Computed values

* KB3H8 (space group P21/m), Al substituting for B (4-fold site), 1 in 12: rMS-RPBEl (remark: doubtful: it includes the strain energy of another functional's geometry) substitution energy 0.49 eV
* Al₃N₂As (space group No. 36): HSE directionally averaged hole effective mass (harmonic mean) 0.867 mₑ